{"formula": "C15H17AuBrN5", "sg": "P-1, No. 2", "case": "Mössbauer signal from 197Au nuclei", "xc": "r²SCAN+rVV10", "ΔEQ(Au) [mm/s]": -10.80, "electric field gradient (EFG) Vzz at gold nuclei [×10²¹ V/m²]": -102, "Au-site field-gradient asymmetry parameter": 0.06}
{"formula": "YIrB4", "sg": "Cmmm, No. 65", "case": "Mössbauer signal from 193Ir nuclei", "xc": "r²SCAN", "ΔEQ(Ir) [mm/s]": 0.52, "electric field gradient (EFG) Vzz at iridium nuclei [×10²¹ V/m²]": 3.30, "Ir-site field-gradient asymmetry parameter": 0.35}
{"formula": "IrPd3Al4", "sg": "R3, No. 146", "case": "Mössbauer signal from 193Ir nuclei", "xc": "r²SCAN", "ΔEQ(Ir) [mm/s]": 0.01, "electric field gradient (EFG) Vzz at iridium nuclei [×10²¹ V/m²]": 0.097, "Ir-site field-gradient asymmetry parameter": 0.00}
{"formula": "NiPd8Au2", "sg": "P-1, No. 2", "case": "Mössbauer signal from 197Au nuclei", "xc": "r²SCAN", "ΔEQ(Au) [mm/s]": -0.30, "electric field gradient (EFG) Vzz at gold nuclei [×10²¹ V/m²]": -2.48, "Au-site field-gradient asymmetry parameter": 0.94}
{"formula": "RbAuI2Br6", "sg": "P-1, No. 2", "case": "Mössbauer signal from 197Au nuclei", "xc": "r²SCAN+rVV10", "ΔEQ(Au) [mm/s]": -0.70, "electric field gradient (EFG) Vzz at gold nuclei [×10²¹ V/m²]": -6.41, "Au-site field-gradient asymmetry parameter": 0.45}
{"formula": "C10H10AuN2O2S8", "sg": "P2_1/c, No. 14", "case": "Mössbauer signal from 197Au nuclei", "xc": "r²SCAN+rVV10", "ΔEQ(Au) [mm/s]": 1.65, "electric field gradient (EFG) Vzz at gold nuclei [×10²¹ V/m²]": 14.6, "Au-site field-gradient asymmetry parameter": 0.61}
{"formula": "Sr3Fe2IrO9", "sg": "P-3m1, No. 164", "case": "Mössbauer signal from 193Ir nuclei", "xc": "r²SCAN", "ΔEQ(Ir) [mm/s]": 0.13, "electric field gradient (EFG) Vzz at iridium nuclei [×10²¹ V/m²]": 0.82, "Ir-site field-gradient asymmetry parameter": 0.00}
{"formula": "CuAuGe", "sg": "P4/nmm, No. 129", "case": "Mössbauer signal from 197Au nuclei", "xc": "r²SCAN", "ΔEQ(Au) [mm/s]": -0.86, "electric field gradient (EFG) Vzz at gold nuclei [×10²¹ V/m²]": -8.10, "Au-site field-gradient asymmetry parameter": 0.00}
{"formula": "Sr2FeIrO6", "sg": "P2_1/c, No. 14", "case": "Mössbauer signal from 193Ir nuclei", "xc": "r²SCAN", "ΔEQ(Ir) [mm/s]": 0.06}
{"formula": "TiAgAu", "sg": "P4/nmm, No. 129", "case": "Mössbauer signal from 197Au nuclei", "xc": "r²SCAN", "ΔEQ(Au) [mm/s]": -2.12, "electric field gradient (EFG) Vzz at gold nuclei [×10²¹ V/m²]": -20.0, "Au-site field-gradient asymmetry parameter": 0.00}
{"formula": "Yb3Ir4Ge13", "sg": "Pm-3n, No. 223", "case": "Mössbauer signal from 193Ir nuclei", "xc": "r²SCAN", "ΔEQ(Ir) [mm/s]": 1.01, "electric field gradient (EFG) Vzz at iridium nuclei [×10²¹ V/m²]": 6.56, "Ir-site field-gradient asymmetry parameter": 0.00}
{"formula": "CrNi5Ir2", "sg": "Pbam, No. 55", "case": "Mössbauer signal from 193Ir nuclei", "xc": "r²SCAN", "ΔEQ(Ir) [mm/s]": -0.89, "electric field gradient (EFG) Vzz at iridium nuclei [×10²¹ V/m²]": -5.13, "Ir-site field-gradient asymmetry parameter": 0.88}
{"formula": "AuIrBr4", "sg": "C2/c", "case": "193Ir Mössbauer spectrum", "xc": "r²SCAN+rVV10", "ΔEQ(Ir) [mm/s]": 0.81, "electric field gradient (EFG) Vzz at iridium nuclei [×10²¹ V/m²]": 5.28, "Ir-site field-gradient asymmetry parameter": 0.01}
{"formula": "NaAuI2", "sg": "R-3m, No. 166", "case": "Mössbauer signal from 197Au nuclei", "xc": "r²SCAN+rVV10", "ΔEQ(Au) [mm/s]": -3.96, "electric field gradient (EFG) Vzz at gold nuclei [×10²¹ V/m²]": -37.4, "Au-site field-gradient asymmetry parameter": 0.00}
{"formula": "Hf2Ni2Ir2ZnAl", "sg": "P-4m2", "case": "193Ir Mössbauer spectrum", "xc": "r²SCAN", "ΔEQ(Ir) [mm/s]": -0.16, "electric field gradient (EFG) Vzz at iridium nuclei [×10²¹ V/m²]": -0.94, "Ir-site field-gradient asymmetry parameter": 0.82}
{"formula": "Ta2RuAu", "sg": "I4/mmm", "case": "197Au Mössbauer spectrum", "xc": "r²SCAN", "ΔEQ(Au) [mm/s]": -0.21, "electric field gradient (EFG) Vzz at gold nuclei [×10²¹ V/m²]": -2.00, "Au-site field-gradient asymmetry parameter": 0.00}
{"formula": "Sr2IrN2", "sg": "I4/mmm, No. 139", "case": "Mössbauer signal from 193Ir nuclei", "xc": "r²SCAN", "ΔEQ(Ir) [mm/s]": -11.26, "electric field gradient (EFG) Vzz at iridium nuclei [×10²¹ V/m²]": -73.0, "Ir-site field-gradient asymmetry parameter": 0.00}
{"formula": "Ti3Ir2CuGaAl2", "sg": "Amm2, No. 38", "case": "Mössbauer signal from 193Ir nuclei", "xc": "r²SCAN", "ΔEQ(Ir) [mm/s]": 3.13, "electric field gradient (EFG) Vzz at iridium nuclei [×10²¹ V/m²]": 19.9, "Ir-site field-gradient asymmetry parameter": 0.36}
{"formula": "SrIrGa3Al", "sg": "Pmma, No. 51", "case": "Mössbauer signal from 193Ir nuclei", "xc": "r²SCAN", "ΔEQ(Ir) [mm/s]": 0.65, "electric field gradient (EFG) Vzz at iridium nuclei [×10²¹ V/m²]": 4.18, "Ir-site field-gradient asymmetry parameter": 0.27}
{"formula": "LaPdAuSn2", "sg": "P2_1/m, No. 11", "case": "Mössbauer signal from 197Au nuclei", "xc": "r²SCAN", "ΔEQ(Au) [mm/s]": -0.41, "electric field gradient (EFG) Vzz at gold nuclei [×10²¹ V/m²]": -3.88, "Au-site field-gradient asymmetry parameter": 0.04}
{"formula": "Ti2IrTe6", "sg": "C2/m, No. 12", "case": "Mössbauer signal from 193Ir nuclei", "xc": "r²SCAN+rVV10", "ΔEQ(Ir) [mm/s]": 1.59, "electric field gradient (EFG) Vzz at iridium nuclei [×10²¹ V/m²]": 10.3, "Ir-site field-gradient asymmetry parameter": 0.17}
{"formula": "Ti6IrBi2", "sg": "P-62m, No. 189", "case": "Mössbauer signal from 193Ir nuclei", "xc": "r²SCAN", "ΔEQ(Ir) [mm/s]": 5.68, "electric field gradient (EFG) Vzz at iridium nuclei [×10²¹ V/m²]": 36.8, "Ir-site field-gradient asymmetry parameter": 0.09}
{"formula": "La2Ru3Ir", "sg": "R-3m, No. 166", "case": "Mössbauer signal from 193Ir nuclei", "xc": "r²SCAN", "ΔEQ(Ir) [mm/s]": -3.85, "electric field gradient (EFG) Vzz at iridium nuclei [×10²¹ V/m²]": -25.0, "Ir-site field-gradient asymmetry parameter": 0.00}
{"formula": "Rh2IrPt", "sg": "Pmmm, No. 47", "case": "Mössbauer signal from 193Ir nuclei", "xc": "r²SCAN", "ΔEQ(Ir) [mm/s]": -0.11, "electric field gradient (EFG) Vzz at iridium nuclei [×10²¹ V/m²]": -0.62, "Ir-site field-gradient asymmetry parameter": 0.90}
{"formula": "YIr3B4", "sg": "P63/m", "case": "193Ir Mössbauer spectrum", "xc": "r²SCAN", "ΔEQ(Ir) [mm/s]": 2.43, "electric field gradient (EFG) Vzz at iridium nuclei [×10²¹ V/m²]": 15.3, "Ir-site field-gradient asymmetry parameter": 0.44}
{"formula": "HfIrPd2", "sg": "P4/mmm, No. 123", "case": "Mössbauer signal from 193Ir nuclei", "xc": "r²SCAN", "ΔEQ(Ir) [mm/s]": -1.58, "electric field gradient (EFG) Vzz at iridium nuclei [×10²¹ V/m²]": -10.3, "Ir-site field-gradient asymmetry parameter": 0.00}
{"formula": "RuPt2Au", "sg": "R-3m", "case": "197Au Mössbauer spectrum", "xc": "r²SCAN", "ΔEQ(Au) [mm/s]": 0.52, "electric field gradient (EFG) Vzz at gold nuclei [×10²¹ V/m²]": 4.87, "Au-site field-gradient asymmetry parameter": 0.00}
{"formula": "La2Au2Sn", "sg": "P4/mbm, No. 127", "case": "Mössbauer signal from 197Au nuclei", "xc": "r²SCAN", "ΔEQ(Au) [mm/s]": 2.32, "electric field gradient (EFG) Vzz at gold nuclei [×10²¹ V/m²]": 21.5, "Au-site field-gradient asymmetry parameter": 0.33}
{"formula": "GaSnIrS2", "sg": "Cm, No. 8", "case": "Mössbauer signal from 193Ir nuclei", "xc": "r²SCAN", "ΔEQ(Ir) [mm/s]": 1.13, "electric field gradient (EFG) Vzz at iridium nuclei [×10²¹ V/m²]": 7.20, "Ir-site field-gradient asymmetry parameter": 0.30}
{"formula": "Cu6Au2Al", "sg": "C2/m, No. 12", "case": "Mössbauer signal from 197Au nuclei", "xc": "r²SCAN", "ΔEQ(Au) [mm/s]": 0.98, "electric field gradient (EFG) Vzz at gold nuclei [×10²¹ V/m²]": 8.53, "Au-site field-gradient asymmetry parameter": 0.72}
{"formula": "Ca8PdAu2", "sg": "C2/m", "case": "197Au Mössbauer spectrum", "xc": "r²SCAN", "ΔEQ(Au) [mm/s]": 0.33, "electric field gradient (EFG) Vzz at gold nuclei [×10²¹ V/m²]": 3.06, "Au-site field-gradient asymmetry parameter": 0.24}
{"formula": "Cs2Au2GeS4", "sg": "Fddd, No. 70", "case": "Mössbauer signal from 197Au nuclei", "xc": "r²SCAN+rVV10", "ΔEQ(Au) [mm/s]": -5.72, "electric field gradient (EFG) Vzz at gold nuclei [×10²¹ V/m²]": -52.6, "Au-site field-gradient asymmetry parameter": 0.39}